Simulation summary

- La(OH)Se (P21/m): DFT-r2SCAN hole mass (along a) 0.53 m_e, hole mass (along b) 1.0 m_e, hole mass (normal to the ab plane) 30 m_e
- Tl2UO2S2 (C2/m): r2SCAN+rVV10 hole mass (at 2° from a) 0.24 m_e, hole mass (along b) 2.6 m_e, hole mass (at 2° from the normal to the ab plane) 4.8 m_e
- K2Pd3Te4 (Fmmm): r2SCAN+rVV10 hole mass (along b) 0.46 m_e, hole mass (along a) 0.69 m_e, hole mass (along c) 0.90 m_e
- C15H14BrNO (P-1): r2SCAN+rVV10 hole mass (at 2° from [101]) 3.0 m_e, hole mass (at 13° from [11−1]) 9.8 m_e, hole mass (at 6° from [1−10]) 18 m_e